Compound & System & Method & Remark & Result \\
\hline
the reaction CF3CO* → CCF3* + O* on Ir(111) precovered with 5.8 O per nm² & 1.03 nm² cell & harmonic transition-state theory on RPBE//rev-vdW-DF2 & the barrier may be too high, as the path starts above the reactants' lowest state & log₁₀ of the forward rate constant kf (s⁻¹) at 200 °C -9.4; log₁₀ of the forward rate constant kf (s⁻¹) at 300 °C -5.5; log₁₀ of the forward rate constant kf (s⁻¹) at 400 °C -2.8; log10(k_rev/s⁻¹) at 300 °C, per site at unit coverages -1.5 \\
dissociation of Co(CO)3(NO)* into Co(CO)2(NO)* and CO* on the Co/Si-terminated CoSi(100) surface precovered with 13.7 Si atoms per nm² & 1.17 nm² of surface per periodic cell & harmonic transition-state theory on rev-vdW-DF2 & this method missed its lab check on clean surfaces' barriers; an adsorbed state may be short-lived; may be too fast, as any rise to the separated fragments isn't counted & log₁₀ of the forward rate constant kf (s⁻¹) at 200 °C 7.8; log₁₀ of the forward rate constant kf (s⁻¹) at 300 °C 8.9; log₁₀ of the forward rate constant kf (s⁻¹) at 400 °C 9.6 \\
reaction HfCp(NH)Cl3* + H* → HfCp(NH)Cl2* + HCl* on Hf/N-terminated HfN(100) & - & harmonic transition-state theory on RPBE//rev-vdW-DF2 & only an estimate, as no saddle converged; a reactant or product has no intact minimum & base-10 logarithm of the per-site forward rate constant in s⁻¹ at 200 °C and unit coverages -23.3; base-10 logarithm of the per-site forward rate constant in s⁻¹ at 300 °C and unit coverages -16.8; base-10 logarithm of the per-site forward rate constant in s⁻¹ at 400 °C and unit coverages -12.3 \\
the reaction Ru(EtCp)(dmpd)* → Ru(cyclo[C(CH2CH3)CCHCHCH])(dmpd)* + H* on Ru(10-15) & dmpd: 2,4-dimethylpentadienyl & harmonic transition-state theory on r2SCAN+rVV10//rev-vdW-DF2 & the same calculation in rev-vdW-DF2 missed its lab check on barriers; the barrier may be far too high, as the path may not begin at the reactant's lowest pose; no saddle, as the path falls straight to the products & log₁₀ of the forward rate constant kf (s⁻¹) at 200 °C 9.9; log₁₀ of the forward rate constant kf (s⁻¹) at 300 °C 10.4; log₁₀ of the forward rate constant kf (s⁻¹) at 400 °C 10.7 \\
reaction MoO(OH)Cl2* → MoOCl2* + OH* on Mo/Si-terminated tetragonal MoSi2(110) & - & harmonic transition-state theory on r2SCAN+rVV10//rev-vdW-DF2 & the same calculation in rev-vdW-DF2 missed its lab check on barriers & log₁₀ of the forward rate constant kf (s⁻¹) at 200 °C 4.8; log₁₀ of the forward rate constant kf (s⁻¹) at 300 °C 6.1; log₁₀ of the forward rate constant kf (s⁻¹) at 400 °C 7.0; log10(k_rev/s⁻¹) at 300 °C, per site at unit coverages 6.8 \\
surface reaction MoI2* + H* ⟶ MoI* + HI* on the Mo(111) slab & - & harmonic transition-state theory on r2SCAN+rVV10//rev-vdW-DF2 & the same calculation in rev-vdW-DF2 missed its lab check on barriers & base-10 logarithm of the per-site forward rate constant in s⁻¹ at 200 °C and unit coverages -16.0; base-10 logarithm of the per-site forward rate constant in s⁻¹ at 300 °C and unit coverages -10.9; base-10 logarithm of the per-site forward rate constant in s⁻¹ at 400 °C and unit coverages -7.3; log10(k_rev/s⁻¹) at 300 °C, per site at unit coverages 12.0 \\
dissociation of adsorbed CHCHCCHCHCHCC into adsorbed CHCHCCCHCHCC and H on Rh(100) & - & harmonic transition-state theory on rev-vdW-DF2 & this method missed its lab check on barriers; a much lower path may exist & log₁₀ of the forward rate constant kf (s⁻¹) at 200 °C 3.4; log₁₀ of the forward rate constant kf (s⁻¹) at 300 °C 5.3; log₁₀ of the forward rate constant kf (s⁻¹) at 400 °C 6.6; log10(k_rev/s⁻¹) at 300 °C, per site at unit coverages 4.9 \\
reaction Ta(HN(CH3)2)(N(CH3)2)4(NH)* → Ta(N(CH3)2)4(NH)* + HN(CH3)2* on N-terminated ε-TaN(10-11) & - & harmonic transition-state theory on rev-vdW-DF2 & this method missed its lab check on barriers & log₁₀ of the forward rate constant kf (s⁻¹) at 200 °C 12.3; log₁₀ of the forward rate constant kf (s⁻¹) at 300 °C 12.6; log₁₀ of the forward rate constant kf (s⁻¹) at 400 °C 12.8; log10(k_rev/s⁻¹) at 300 °C, per site at unit coverages -15.8 \\